Calculated properties

Crystal	Space group	System	Method	Lowest optical phonon at the zone centre (negative if imaginary) [cm⁻¹]
ordered Hf0.5Ti0.5O2	I41md	+3.6% strain along [001], no Poisson relaxation	r2SCAN meta-GGA	-137.6
PdTe5	P2/m	+5.4% shear strain between [100] and [010]	GGA-PBEsol	58.92